Computed values

[r²SCAN] hexagonal Sc₃GaO (space group P6₃/mmc, no. 194), neutral missing scandium atom, 30-atom cell, from the pure elements: defect formation enthalpy ΔH_f = 1.1 eV
[r²SCAN+rVV10] monoclinic Se₄TeO (space group C2, no. 5) (remark: doubtful): optical absorption threshold at 10 per micron = 1.896 eV, index of refraction n for 589 nm light = 4.008